r²SCAN predicts that chalcopyrite lithium aluminum telluride has a largest eigenvalue of κ$_{lat}$ (r2SCAN, phonon BTE, T = 300 K) of 8.56 W/m-K and a r2SCAN isotope effect P = (κ$_{pure}$ − κ$_{nat}$)/κ$_{nat}$ on the lattice thermal conductivity at 300 K of 4.31 %.

r²SCAN predicts that Cs2Pd3Se4 (Fmmm) has a largest eigenvalue of κ$_{lat}$ (r2SCAN, phonon BTE, T = 300 K) of 2.25 W/m-K.

r²SCAN gives KTlO$_{2}$ (P6$_{3}$/mmc, hexagonal) a largest eigenvalue of κ$_{lat}$ (r2SCAN, phonon BTE, T = 300 K) of 5.09 W/m-K.

r²SCAN+rVV10 gives Mg2CdZnS4 (I-42m) a largest eigenvalue of κ$_{lat}$ (r2SCAN, phonon BTE, T = 300 K) of 10.48 W/m-K.